DFT results

Formula; Symmetry; Functional; Result
tetragonal La5Ir4Sn10; P4/mbm, No. 127; r2SCAN; "average net Bader charge per La atom 1.48 e; average net Bader charge per Ir atom -1.46 e; average net Bader charge per Sn atom -0.16 e"
Ni2SiO4 olivine; -; r2SCAN+U; "average net Bader charge per Ni atom 1.36 e; average net Bader charge per Si atom 3.29 e; average net Bader charge per O atom -1.50 e"
hexagonal Ba(OH)Br; P63mc, No. 186; r2SCAN; "average net Bader charge per Ba atom 1.60 e; average net Bader charge per O atom -1.35 e; average net Bader charge per H atom 0.54 e; average net Bader charge per Br atom -0.80 e"
tetragonal PdSe; P42/mbc, No. 135; r2SCAN; "average net Bader charge per Pd atom 0.21 e; average net Bader charge per Se atom -0.21 e"
nickelpicromerite (K2Ni(SO4)2·6H2O); -; r2SCAN+U; "average net Bader charge per K atom 0.90 e; average net Bader charge per Ni atom 1.41 e; average net Bader charge per H atom 0.64 e; average net Bader charge per S atom 4.06 e; average net Bader charge per O atom -1.36 e"
rhombohedral Sb2Te3; -; r2SCAN+rVV10; "average net Bader charge per Sb atom 0.60 e; average net Bader charge per Te atom -0.40 e"
triclinic MoHC2O3Cl6; P-1, No. 2; r2SCAN+U+rVV10; "average net Bader charge per Mo atom 2.30 e; average net Bader charge per H atom 0.63 e; average net Bader charge per C atom 1.09 e; average net Bader charge per O atom -1.04 e; average net Bader charge per Cl atom -0.33 e"
trigonal PtAuIn2; P-3m1, No. 164; r2SCAN; "average net Bader charge per Pt atom -0.94 e; average net Bader charge per Au atom -0.68 e; average net Bader charge per In atom 0.81 e"
monoclinic Cu6Ga2Al; C2/m, No. 12; r2SCAN; "average net Bader charge per Cu atom -0.26 e; average net Bader charge per Ga atom 0.05 e; average net Bader charge per Al atom 1.47 e"
tetragonal Sc2ZrSi2; P4/mbm, No. 127; r2SCAN; "average net Bader charge per Sc atom 1.44 e; average net Bader charge per Zr atom 0.68 e; average net Bader charge per Si atom -1.78 e"
tetragonal CaFeCoB2; I-4m2, No. 119; r2SCAN; "average net Bader charge per Ca atom 1.42 e; average net Bader charge per Fe atom 0.04 e; average net Bader charge per Co atom -0.18 e; average net Bader charge per B atom -0.64 e"
orthorhombic La2Ag5Zn5; Pmmm, No. 47; r2SCAN; "average net Bader charge per La atom 1.48 e; average net Bader charge per Ag atom -0.53 e; average net Bader charge per Zn atom -0.06 e"